First-principles data

Crystal; Symmetry; Case; Functional; Remark; Result
Ta₂ZnGa₃; R3̄m; -; r2SCAN; -; ρ_0λ along c 21.36 10⁻¹⁶ Ω m²
LiPdH; P4/mmm; -; PBEsol; -; ρ_0λ along c 14.02 10⁻¹⁶ Ω m²
HfPdNi2Ge2; P4mm; +3% biaxial strain in the (001) plane; PBEsol; -; "ρ_0λ along c 12.06 10⁻¹⁶ Ω m²; strain energy E_s 9.812 meV atom⁻¹; average in-plane normal stress (+ tensile, − compressive) 3.631 GPa"
TiAl4; R-3m; -; PBEsol; -; ρ_0λ along c 23.77 10⁻¹⁶ Ω m²
ordered Mg₀.₅Zn₀.₅Pt; P4/mmm; -; r2SCAN; -; ρ_0λ along c 9.801 10⁻¹⁶ Ω m²
Zr₂N; P4₂/mnm; -; r2SCAN; -; ρ_0λ along c 8.626 10⁻¹⁶ Ω m²
HfN; P6₃/mmc; -; r2SCAN; -; ρ_0λ along c 6.140 10⁻¹⁶ Ω m²
W5Cu; P4/mmm; -; r2SCAN; -; ρ_0λ along c 10.95 10⁻¹⁶ Ω m²
Ag₂CuZn; P4mm; keeping the Ir₂CuZn lattice; PBEsol; -; ρ_0λ along c 8.300 10⁻¹⁶ Ω m²
LaSiAl₃; I4mm; -; r2SCAN; -; ρ_0λ along c 12.35 10⁻¹⁶ Ω m²
LaRh2NiB; P4/mmm; -; r2SCAN; -; ρ_0λ along c 60.11 10⁻¹⁶ Ω m²
AuCu2Sn; P3m1; -; PBEsol; -; ρ_0λ along c 8.807 10⁻¹⁶ Ω m²
Au4CuIn; P3m1; -; PBEsol; -; ρ_0λ along c 12.70 10⁻¹⁶ Ω m²
ScHfAu₄; P4/mmm; -; r2SCAN; -; ρ_0λ along c 144.0 10⁻¹⁶ Ω m²
RhPt; P4/mmm; -; r2SCAN; -; ρ_0λ along c 3.213 10⁻¹⁶ Ω m²
AgAl₅; P4/mmm; -; PBEsol; -; ρ_0λ along c 10.30 10⁻¹⁶ Ω m²
Au₂InZn₃; P4̄m2; keeping the Au₂InAl₃ lattice; r2SCAN; -; ρ_0λ along c 9.472 10⁻¹⁶ Ω m²
NbTiB₄; P6/mmm; keeping the ZrTiB₄ lattice; PBEsol; -; ρ_0λ along c 9.410 10⁻¹⁶ Ω m²
Nb2W2CN; I-4m2; -; r2SCAN; -; ρ_0λ along c 15.19 10⁻¹⁶ Ω m²
ordered Ba₀.₅Sr₀.₅AgGa; P3̄m1; -; PBEsol; -; "ρ_0λ along c 20.63 10⁻¹⁶ Ω m²; ν_H 0.361; aggregate compressional wave velocity V_P 3.112 km/s; transverse elastic wave velocity in the polycrystal 1.450 km/s; Debye temperature from elastic wave velocities 163.4 K"
Al5Zn; P-6m2; -; PBEsol; -; ρ_0λ along c 5.978 10⁻¹⁶ Ω m²
TiZrWN₃; P6̄; keeping the TiNbWN₃ lattice; r2SCAN; -; ρ_0λ along c 16.91 10⁻¹⁶ Ω m²
GaAl₂N₂As; I4̄m2; -; r2SCAN; -; ρ_0λ along c 389.5 10⁻¹⁶ Ω m²
BaZnSi₃; I4̄m2; -; r2SCAN; -; ρ_0λ along c 105.7 10⁻¹⁶ Ω m²
TiAlSb; P4/nmm; keeping the TiGaSb lattice; r2SCAN; -; ρ_0λ along c 17.75 10⁻¹⁶ Ω m²
LaAl₂SiSn; P3m1; -; PBEsol; doubtful: two programs disagree under PBEsol; ρ_0λ along c 74.55 10⁻¹⁶ Ω m²
Sc₃Pd₂Au; P4/mmm; keeping the Sc₃Pd₂Ni lattice; r2SCAN; -; ρ_0λ along c 9.043 10⁻¹⁶ Ω m²
Zn4CuSi; P4/mmm; -; r2SCAN; -; ρ_0λ along c 10.85 10⁻¹⁶ Ω m²
MoNi2Cu; P4/mmm; -; r2SCAN; -; ρ_0λ along c 9.211 10⁻¹⁶ Ω m²
Ca2Cu3Sb; R-3m; -; r2SCAN; -; ρ_0λ along c 10.79 10⁻¹⁶ Ω m²
ZnLaPt; P4/nmm; -; PBEsol; -; ρ_0λ along c 32.63 10⁻¹⁶ Ω m²
TiTaZn₄; P4/mmm; -; r2SCAN; -; ρ_0λ along c 29.99 10⁻¹⁶ Ω m²